HSE06 hybrid DFT gives a (310) slab of TiTaO4 (I4_1md) (outermost layer 2 O, subsurface 2 O, TiTa and 2 O, from the bulk band edges) an electron affinity χ of 3.53 eV.

r2SCAN meta-GGA predicts that a (110) slab of Ba2CePtO6 (Fm-3m) (outermost layer 2 O, subsurface Ba2CePtO2, from the bulk band edges) has an electron affinity χ of 4.22 eV.